β-Ga2O3, Zn–Si defect pair (ZnGa–SiGa), charge state +1, total spin 1/2, Ga sites with CN = 4 (avg. Ga–O 1.84 Å) and CN = 4 (avg. 1.84 Å), point group ≈ C1 by PBEsol on HSE06 geometries => total spin population on the Ga atoms -0.01 electrons, total spin population on the O atoms 1.00 electrons, total spin population on the Si atoms 0.00 electrons, total spin population on the Zn atoms 0.01 electrons
B1 MgO, Li–Ga defect pair (LiMg–GaMg), net charge -1, spin state S = 1/2, defect symmetry ~C2v by DD-PBE0 on HSE06 geometries (remark: this charge is never the stable one) => total spin population on the Ga atoms 0.41 electrons, total spin population on the Li atoms 0.00 electrons, total spin population on the Mg atoms 0.08 electrons, total spin population on the O atoms 0.51 electrons
monoclinic ZrO2, Ta–Ga defect pair (TaZr–GaZr), +1 charge state, S = 1/2, symmetry close to C1 by PBEsol on HSE06 geometries (remark: a lower, rearranged state exists) => total spin population on the Ga atoms -0.01 electrons, total spin population on the O atoms 1.05 electrons, total spin population on the Ta atoms 0.00 electrons, total spin population on the Zr atoms -0.04 electrons